formula  case  method  remark  gallium-69 contact hyperfine constant [MHz]  dipolar hyperfine coupling T(⁶⁹Ga) (A∥ = A<sub>iso</sub> + 2T) [MHz]
gallium(III) nitride  nearest-neighbor Sn<sub>Ga</sub>–Ca<sub>Ga</sub> pair, charge +1, spin 1/2, about C1 symmetry, nucleus: Ga with 4 N at 1.92 to 1.96 Å, 1.96 Å from the atom with the most spin  r2SCAN on HSE06 geometries  the isotropic part lacks core polarization; in a test radical the isotropic part was over 25% off the all-electron value  -89.7  2.14